| formula | space group | system | functional | remark | result |
|---|---|---|---|---|---|
| the reaction RhCl(PF3)2* → Rh(PF3)2* + Cl* on Rh(111) precovered with 6.4 Cl per nm² | - | 1.57 nm² cell | harmonic transition-state theory on rev-vdW-DF2 | this method missed its lab check on clean surfaces' barriers; may be too fast, as any rise to the separated fragments isn't counted | lg(k_fwd/s⁻¹) at 200 °C 8.3; lg(k_fwd/s⁻¹) at 300 °C 9.1; lg(k_fwd/s⁻¹) at 400 °C 9.7 |
| t-phase Hf0.5Zr0.5O2 (P42/nmc) with 6.25% Gd (cation-site basis) and 1.56% compensating O vacancies (O-site basis) | - | film constrained in plane to the (001) net of the polar phase, biaxially strained by -1%, own lowest-energy orientation, alloy modeled by one Hf15Zr15Gd2O63 SQS | r2SCAN+rVV10 | the tetragonal cell is distorted, and is tetragonal only on average | average AIM (Bader) charge of Gd 2.22 e; average AIM (Bader) charge of Hf 2.72 e; average AIM (Bader) charge of Zr 2.70 e; average AIM (Bader) charge of O -1.36 e |
| tetragonal (P42/nmc) Hf0.5Zr0.5O2 with Te on 3.12% of the cation sites | - | stress-free, one quasi-random Zr16Hf15TeO64 cell | GGA-PBEsol | the same calculation in r2SCAN+rVV10 missed its lab check | relative energy (polar Pca2_1 phase = 0) 56.5 meV per formula unit |
| In2O3 (Ia-3) doped on In sites at an atomic ratio W/(W + In) = 6.25% (1.9×10²¹ cm⁻³) | - | neutral dopants periodically arranged on sites of symmetry 2 with 6-fold oxygen coordination, undoped lattice constants from r2SCAN, SOC omitted | TASK on r2SCAN geometries | not checked against measurements; another form is close in energy, and other methods may prefer it | ΔE on doping, lowest split VBM level (majority spin) -0.177 eV; spectral weight of the lowest level of the split valence band edge (majority spin) 38 %; shift of the second-lowest majority-spin VBM-derived level upon doping -0.090 eV; majority-spin spectral weight of the second-lowest level of the split valence band edge 47 % |
| the second intermediate in the aqueous cleavage of the Si-Si bond of Si(OH)F-Si on an edge of a ten-atom cage cut from silicon and capped with H, as on a (100) face (a cluster model of silicon) by OH⁻ | - | 3 further explicit waters, etchant at 1 mol/L, associative path; at this point: with the bond broken and a new group on the center | ωB97M-V/SMD//B3LYP-D4 | - | q_IAO(central Si) 1.62 e; charge of the departing Si atom in the intrinsic atomic orbital basis -0.39 e |
| F adatom on Cu(100) | - | - | r2SCAN+rVV10 | - | adatom–Cu bond length (shortest) at the most stable site 1.95 Å; zad − z_top(clean) at the lowest-energy site 1.53 Å; Bader charge at the preferred adsorption site -0.72 e; abs(μ_spin) on the adatom (Hirshfeld, lowest site) 0.00 Bohr magnetons |
| gaseous ZnEtPh | - | name: ethyl(phenyl)zinc | binary-encounter-Bethe (BEB) theory on Hartree-Fock orbitals with an ωB97M-V threshold | not checked against measurements | peak total electron-impact ionisation cross-section 21.1 Å²; incident electron energy at maximum ionization cross section 74 eV |
| a-SiO2 (4.1 OH/nm²) | - | C atom (in a molecule with no bond to the surface; bonded to 3 H and C; 3.2 Å above the adsorbate-free surface's top heavy atom; one of 2 alike) of intact adsorbed GaEt3, adsorbate coverage of 0.69 per nm² | r2SCAN+rVV10 | one small patch, and a learned potential made the glass; the surface is metastable, as it has a lower form | r(C-H) 1.09 Å; C–C bond length 1.53 Å |
| I⁻ + GeCl⁺ ion-pair channel of gas-phase GeClI under electron impact | - | - | B2GP-PLYP-D3(BJ)//ωB97X-D3(BJ) | not checked against measurements | thermochemical threshold at 0 K 7.22 eV |
| substitutional H at the O site in orthorhombic Hf0.5Zr0.5O2 between TiN(111) electrodes with an excess of 5.6 O per nm² | - | in o-Hf0.5Zr0.5O2, 8.0 Å from the electrode surface plane at interface 1, 2 Hf + 1 Zr site coordination, areal density 6.3×10¹³ cm⁻² | r²SCAN | one site in one model; the defect moves or rebonds away from this site; includes another atom's leaving its site | Bader electrons gained by the electrode from the defect -0.37; net atomic charge of H from Bader analysis -0.53 e; nearest-neighbour distance of the H atom (H–Zr) 2.03 Å |
| 4H-SiC | P63mc | B on Si's site next to interstitial C, 4H polytype, charge +1, Cs symmetry, local vibrational mode: the 2nd highest of 5 | HSE06 at r2SCAN's lattice | - | harmonic wavenumber ν̃ 1151 cm⁻¹ |
| wurtzite AlN | P63mc | interstitial C, charge +1, spin 1/2, about Cs symmetry, nucleus: Al with 4 N at 1.84 to 1.91 Å, 1.91 Å from the atom with the most spin | DD-PBE0 on HSE06 geometries | - | aluminum-27 nuclear quadrupole coupling eQV_zz/h 15.5 MHz; local spin population from Voronoi analysis 0.000 electrons |